Simulation summary

Crystal & Case & Theory & Remark & Result \\
\hline
CH2CCH2 adsorbed on Co(0001) & - & rev-vdW-DF2 & this method missed its lab check; the program warned about an electronic state & adsorption energy, with more negative values meaning stronger binding -1.80 eV; ΔE_form (ref. CH4(g) and H2(g)) 2.90 eV \\
cubic diamond (carbon) & substitutional silicon impurity (Si_C), charge state q = 0 & PBEsol (partly with r2SCAN force constants) + T-matrix & not checked against measurements & resonance frequency for phonon scattering 13 THz \\
amorphous Si2N2O & reaction Si-N + NH3 → Si-NH2 + H-N of one molecule with one Si-N bond, at one 1.75 Å bond picked as typical, with the attacked Si bonded to 4 N, and the leaving N to 3 Si at angles of 90° and 151° to the bond, before the molecule comes & r2SCAN+rVV10 & a learned potential made the glass & Bader charge on the attacked Si atom 3.11 e; q_Bader(leaving N) -2.29 e \\
CH3C on Si-terminated NbSi2(10-12) & - & optB88-vdW//rev-vdW-DF2 & the same calculation in rev-vdW-DF2 missed its lab check & ΔE_form (ref. CH4(g) and H2(g)) 1.31 eV \\